formula & space group & case & method & electron affinity [eV] \\
\hline
(0 0 1) selenium dioxide surface & P2$_{1}$2$_{1}$2$_{1}$ & top layer O, then Se, from the bulk band edges & r2SCAN+rVV10 & 4.44 \\